Calculated properties

At the EAM (force field) level, FeCoPtNi (R3m, #160) (remark: doubtful: the cell is unstable against strain in DFT) shows an isotropic shear modulus μ (Hill approximation) of 49.72 GPa, a Hill Young's modulus EH of 136.2 GPa, an elastic stiffness coefficient c11 of 272.4 GPa, an elastic stiffness coefficient c12 of 143.1 GPa, an elastic stiffness coefficient c13 of 113.5 GPa and an elastic stiffness coefficient c33 of 278.1 GPa. At the DFT-HSE06 level, BaPbTiSnO6 (Pmmm, #47) shows an isotropic shear modulus μ (Hill approximation) of 98.64 GPa, a Hill Young's modulus EH of 249.7 GPa, a ν_VRH of 0.266, a polycrystalline longitudinal elastic wave velocity vl of 6.323 km s⁻¹, a transverse wave speed cT in a polycrystalline solid of 3.571 km s⁻¹ and a θD from the mean sound velocity of 502.5 K. At the MACE-MPA-0 (machine-learned potential) level, Sn5GeSi6C4 (Fmm2) (remark: doubtful: it relaxed to a cell whose proportions differ from the given one's by over 8%) shows an isotropic shear modulus μ (Hill approximation) of 26.75 GPa, a Hill Young's modulus EH of 72.94 GPa, a highest Gamma-point phonon wavenumber of the calculated cell of 512.0 1/cm, a formation energy referenced to the Pmm2 phases of Ge3Si3C2 and Sn3Si3C2 of 3.580 meV/atom, a ν_VRH of 0.363 and an empirical Vickers hardness estimate of 4.040 GPa. At the PET-OMat-S (machine-learned potential) level, Ca2Zn3Al (P6_3/mmc, #194) shows an isotropic shear modulus μ (Hill approximation) of 27.51 GPa, a Hill Young's modulus EH of 69.03 GPa, an elastic stiffness coefficient c11 of 78.70 GPa, an elastic stiffness coefficient c12 of 30.95 GPa, an elastic stiffness coefficient c13 of 27.72 GPa and an elastic stiffness coefficient c33 of 92.19 GPa. At the MACE-MPA-0 (machine-learned potential) level, TaMn4Al3 (P4/mmm) shows an isotropic shear modulus μ (Hill approximation) of 73.13 GPa, a Hill Young's modulus EH of 186.3 GPa, an elastic stiffness coefficient c11 of 189.8 GPa, an elastic stiffness coefficient c12 of 130.8 GPa, an elastic stiffness coefficient c13 of 97.64 GPa and an elastic stiffness coefficient c33 of 203.1 GPa. At the GFN1-xTB (tight binding) level, Si4GeSn3 (P3m1, #156) shows an isotropic shear modulus μ (Hill approximation) of 23.79 GPa, a Hill Young's modulus EH of 63.71 GPa, an elastic stiffness coefficient c11 of 97.96 GPa, an elastic stiffness coefficient c12 of 49.45 GPa, an elastic stiffness coefficient c13 of 46.07 GPa and an elastic stiffness coefficient c33 of 114.8 GPa. At the MACE-MPA-0 (machine-learned potential) level, CaSnZnCdO4 (Pm, #6) (remark: doubtful: the cell is unstable against strain in DFT) shows an isotropic shear modulus μ (Hill approximation) of 14.29 GPa, a Hill Young's modulus EH of 40.03 GPa, a ν_VRH of 0.401, a polycrystalline longitudinal elastic wave velocity vl of 4.155 km s⁻¹, a transverse wave speed cT in a polycrystalline solid of 1.691 km s⁻¹ and a θD from the mean sound velocity of 223.3 K. At the PET-MAD-S 1.6 (machine-learned potential) level, Cu2GeSSe2 (Imm2) shows an isotropic shear modulus μ (Hill approximation) of 27.18 GPa, a Hill Young's modulus EH of 72.06 GPa, a ν_VRH of 0.326, a polycrystalline longitudinal elastic wave velocity vl of 4.467 km s⁻¹, a transverse wave speed cT in a polycrystalline solid of 2.272 km s⁻¹ and a θD from the mean sound velocity of 277.1 K. According to PET-OMat-S (machine-learned potential), Fe2As2TeSe (P-1, #2) has an isotropic shear modulus μ (Hill approximation) of 82.95 GPa, a Hill Young's modulus EH of 204.9 GPa, a highest Gamma-point phonon wavenumber of the calculated cell of 343.9 1/cm, a formation energy referenced to the P21/c phases of FeAsTe and FeAsSe of 15.43 meV/atom, a ν_VRH of 0.235 and a polycrystalline longitudinal elastic wave velocity vl of 5.627 km s⁻¹. At the DFT-PBEsol level, Ba4MgIn (P4/mmm, #123) shows an isotropic shear modulus μ (Hill approximation) of 9.63 GPa, a Hill Young's modulus EH of 23.61 GPa, an elastic stiffness coefficient c11 of 27.27 GPa, an elastic stiffness coefficient c12 of 9.99 GPa, an elastic stiffness coefficient c13 of 10.25 GPa and an elastic stiffness coefficient c33 of 17.01 GPa. At the PET-MAD-S 1.6 (machine-learned potential) level, Cd5SSe2Te2 (Cm, #8) shows an isotropic shear modulus μ (Hill approximation) of 14.19 GPa, a Hill Young's modulus EH of 38.51 GPa, a ν_VRH of 0.356, a polycrystalline longitudinal elastic wave velocity vl of 3.405 km s⁻¹, a transverse wave speed cT in a polycrystalline solid of 1.608 km s⁻¹ and a θD from the mean sound velocity of 172.5 K. At the PET-MAD-S 1.6 (machine-learned potential) level, Sr6N2BiSb (Fm-3m) shows an isotropic shear modulus μ (Hill approximation) of 37.38 GPa, a Hill Young's modulus EH of 89.07 GPa, a highest Gamma-point phonon wavenumber of the calculated cell of 385.9 1/cm, a formation energy referenced to the Pm-3m phases of Sr3NBi and Sr3NSb of 0.567 meV/atom, a ν_VRH of 0.191 and a polycrystalline longitudinal elastic wave velocity vl of 4.328 km s⁻¹.